DFT results

formula  symmetry  system  functional  volume [Å³/atom]
Hf3TiP4  P3m1  at 5 GPa  BLYP  17.6
Rh<sub>2</sub>CuSi  #225  -  r2SCAN  12.4